Computed values

Q: What does rev-vdW-DF2 give for Ir(CH2CHCH2)3 adsorbed on the mixed aluminum/iridium-terminated (110) face of IrAl already covered with 2.8 CH2CHCH2 species per square nanometer (1.79 nm² surface supercell)?
A: The longest Ir-C bond length within the adsorbate is 2.24 Å and the longest C-C bond length within the adsorbate is 1.43 Å.